When delafossite ScCuO2 (R-3m) (+1.2% uniaxial strain along [0001]) is calculated with rigid-ion Morse (force field), the strain energy per atom is 2.628 meV per atom and the longitudinal stress in uniaxial tension (+) or compression (−) is 5.471 GPa. When ScNaN2I2 (P4/mbm) is calculated with optB88-vdW, the DOS near E_F (about ±0.4 eV) is 0.370 states/eV per atom. When an atomically thin sheet of WNbS2Se2 (biaxial in-plane strain ε = +0.75%) is calculated with GGA-PBEsol (remark: doubtful), the electron work function is 5.83 eV. We ran GGA-PBE on Mn6Sr2As5 (I4/mmm) and found that its enthalpy of formation is -0.47 eV atom⁻¹.